DFT results

DFT-PBEsol gives the (010) facet of NaCuO$_{2}$ (sodium copper oxide) (C2/m) (8.3 Å thick film) an E$_{vac}$ − E$_{CBM}$ of 3.66 eV.

rVV10 gives a sheet of TiFeI6 (R3) (1 layer) a workfunction of 5.31 eV.